MoCl_ads + H_ads -> Mo_ads + HCl_ads on Mo₃Si(110) (Si-terminated) by RPBE//rev-vdW-DF2 (remark: the top lies below the separated reactants or products) => activation energy Ea (reference: reactants adsorbed separately) 1.71 eV
gaseous InO(OH), name: hydroxooxoindium by ωB97M-V//ωB97X-D3(BJ) => O 2p character of the excess-electron orbital in the relaxed anion 87 %, In 5s character of the excess-electron orbital in the relaxed anion 7 %, √⟨r²⟩ of the excess-electron orbital at the anion's equilibrium structure 1.5 Å
gaseous SiCpF3, name: (cyclopentadienyl)trifluorosilane by ωB97X-D3(BJ) => center-to-ligand d_min(Si–C) 1.849 Å, longest centre–ligand distance r_max(Si–C) 3.524 Å, distance between the central Si atom and a coordinating F atom 1.579 Å, minimum cyclopentadienyl–silicon–fluorine angle 88 °, largest Cg–Si–F angle (Cg = Cp ring centroid) 122 °, F-Si-F bond angle (min.) 107 °
AlCl3 adsorbed on GaN(0001), with H on three in four of the top Ga atoms, undissociated, 0.95 molecules/nm² by r2SCAN+rVV10 (remark: partly dissociated, with a bond stretched by over 18%; the slab has an unscreened polarization field; a bond of the surface opens) => net Bader charge of the adsorbate 0.21 e, adsorption-induced change in vacuum level, ΔE_vac 0.16 eV